crystal; symmetry; case; method; remark; result
Mg4NiAu2; R-3m; (10-10) surface, 3.9 Å film; vdW-DF-cx; -; density of states within about 0.2 eV of the Fermi level 0.446 states/eV per atom
ZrNb2C2; Immm; -; DFT-r2SCAN; -; density of states within about 0.2 eV of the Fermi level 0.299 states/eV per atom
Ti₃Nb₂Ru₅; P2/m, #10; -; HISS; -; density of states within about 0.2 eV of the Fermi level 0.338 states/eV per atom
Hf₃Pd₅(110); P4/mmm, #123; 7.2 Å thick film; mBEEF; doubtful; density of states within about 0.2 eV of the Fermi level 0.534 states/eV per atom
ScVSb; -; (001) film, about 13 Å thick (on the ordered crystal's own axes); AM05; -; density of states within about 0.2 eV of the Fermi level 0.839 states/eV per atom
indium monoselenide; -; thin film exposing the (001) face, thickness of about 9 Å, with substitution of the outermost In by Al; DFT (LDA); -; density of states within about 0.2 eV of the Fermi level 0.511 states/eV per atom
In2AsSb; C2/m; (010) surface, 10.1 Å film; DFT-r2SCAN; -; density of states within about 0.2 eV of the Fermi level 0.274 states/eV per atom
PtAu5Cu6; Immm; (001) surface, 11.8 Å film; DFT-PBEsol; doubtful; density of states within about 0.2 eV of the Fermi level 0.298 states/eV per atom
LaZn₂In; -; thin film exposing the (001) face, thickness ≈ 8 Å, indices referred to the ordered cell, Al substituted for the outermost In; DFT-HSE06; -; density of states within about 0.2 eV of the Fermi level 0.484 states/eV per atom
Mg₂IrZn₂(001); C2/c, #15; 9.9 Å thick film; DFT-r2SCAN; -; density of states within about 0.2 eV of the Fermi level 0.317 states/eV per atom
CoNi₂Zn; I4/mmm, #139; -; SOGGA; -; "density of states within about 0.2 eV of the Fermi level 1.223 states/eV per atom; mean Fermi velocity 2.093 10⁵ m/s; spin polarisation near the Fermi level -70.87 %; largest spin moment on one atom 1.565 μB"
BaMgAuGa2; Imm2; -; DFT-PBEsol; -; density of states within about 0.2 eV of the Fermi level 0.490 states/eV per atom
MgPdGa; P6̄2m, #189; -; r2SCAN+SOC; -; density of states within about 0.2 eV of the Fermi level 0.328 states/eV per atom
AlSn4; Ccce; -; DFT (LDA); doubtful; density of states within about 0.2 eV of the Fermi level 0.495 states/eV per atom
ZnAl₃; -; thin film exposing the (110) face, ~8 Å thick ({100} of the parent cubic lattice), outermost Al replaced by Cd; DFT-HSE06; doubtful; density of states within about 0.2 eV of the Fermi level 0.292 states/eV per atom
Pd₂NiSn₄; R3̄m, #166; -; DFT-PBEsol; -; "density of states within about 0.2 eV of the Fermi level 0.371 states/eV per atom; shear modulus (Hill average) 37.25 GPa; Young's modulus (Hill average) 100.3 GPa; elastic constant C11 147.8 GPa; elastic constant C12 98.22 GPa; elastic constant C13 78.11 GPa"
PuGe₃; Pm3̄m, #221; -; PBEsol+D3(BJ); not the ground state; "density of states within about 0.2 eV of the Fermi level 1.598 states/eV per atom; mean Fermi velocity 2.103 10⁵ m/s; spin polarisation near the Fermi level 61.56 %; largest spin moment on one atom 4.569 μB"
NbIr8; I4/mmm; -; DFT-PBEsol; -; density of states within about 0.2 eV of the Fermi level 0.853 states/eV per atom
Hf₃NbCN₂(100); Imm2, #44; 11.1 Å thick film; r2SCAN+SOC; -; density of states within about 0.2 eV of the Fermi level 0.473 states/eV per atom
ZrNb₂WN₄; P3m1, #156; -; optPBE-vdW; -; density of states within about 0.2 eV of the Fermi level 0.410 states/eV per atom
TaMo₃; C2/m, #12; -; optB88-vdW; -; density of states within about 0.2 eV of the Fermi level 0.479 states/eV per atom
Sc₂Cu₂In(100); P4/mbm, #127; 10.7 Å thick film; SCAN+rVV10; -; density of states within about 0.2 eV of the Fermi level 0.860 states/eV per atom
Ta₄Ga₂C; -; thin film exposing the (100) face, thickness ≈ 7 Å, indices referred to the ordered cell, Zr substituted for the outermost Ta; rMS-RPBEl; -; density of states within about 0.2 eV of the Fermi level 0.690 states/eV per atom
Co₄PtNi(110); Pmm2, #25; 4.1 Å thick film; DFT-r2SCAN; -; "density of states within about 0.2 eV of the Fermi level 0.913 states/eV per atom; spin polarisation near the Fermi level -62.86 %; largest spin moment on one atom 2.130 μB"
CeRuSiH; P4/nmm; (101) surface, 10.7 Å film; DFT-PBEsol; -; "density of states within about 0.2 eV of the Fermi level 1.577 states/eV per atom; spin polarisation near the Fermi level 49.66 %; largest spin moment on one atom 0.577 μB"
La₂YO₃(101̄0); P3̄m1, #164; 12.1 Å thick film; DFT-r2SCAN; -; density of states within about 0.2 eV of the Fermi level 0.408 states/eV per atom
ScInAl; -; thin film exposing the (112̄0) face, film thickness ~14 Å; DFT-HSE06; -; density of states within about 0.2 eV of the Fermi level 0.360 states/eV per atom
MgSc₂Pd₃(101̄0); P3̄m1, #164; 4.0 Å thick film; WC; -; density of states within about 0.2 eV of the Fermi level 0.577 states/eV per atom
YMnSiN(100); P4/nmm, #129; 5.4 Å thick film; vdW-DF2; -; "density of states within about 0.2 eV of the Fermi level 0.578 states/eV per atom; spin polarisation near the Fermi level -29.60 %; largest spin moment on one atom 2.248 μB"
LaZnAl(010); Pnma, #62; 9.3 Å thick film; DFT-r2SCAN; -; density of states within about 0.2 eV of the Fermi level 0.535 states/eV per atom
Sr₃ZnIn; Cmcm, #63; -; DFT-PBEsol; -; "density of states within about 0.2 eV of the Fermi level 0.627 states/eV per atom; shear modulus (Hill average) 16.18 GPa; Young's modulus (Hill average) 39.20 GPa; Poisson's ratio (Hill average) 0.212; longitudinal speed of sound in a polycrystal 3.218 km/s; transverse speed of sound in a polycrystal 1.946 km/s"
Ru₂CoAl₃(100); P4/nmm, #129; 8.3 Å thick film; HISS; -; density of states within about 0.2 eV of the Fermi level 0.334 states/eV per atom